Computed values

isolated Cu adatom on strained Au(111) (in-plane εxx = εyy = −3%) by transition-state theory on PBEsol with r²SCAN+rVV10's prefactor (remark: not checked against measurements) => rate per path of hopping in the easiest direction (25 °C) 6.6e+10 s⁻¹